Computed values

La4Pt4Bi3Sb (P-43m) by MACE-MPA-0+D3(BJ) (machine-learned potential) -> enthalpy of formation -1.05 eV atom⁻¹